Computed values

Compound, Symmetry, Theory, Hyperbolic spectral bandwidth Δ(ħω) [eV], Mean imaginary part of the interband dielectric function from 800 to 2500 nm
La₃Pd₃Al, Cmcm, DFT-r2SCAN, 0.00, 47
Mg₆GaSn, Amm2, DFT-r2SCAN, 0.00, 76
Ti₂TaW₂Mo₄, C2/m, DFT-r2SCAN, 0.00, 43
Sr3CaY3Se8, R-3m, r2SCAN+rVV10, 0.00, 0.36